Calculated properties

tetragonal Sc4Mg3Al (space group P4/mmm) / r2SCAN / saturation magnetic polarisation Js 0.053 T / Fermi-level spin polarization 16 %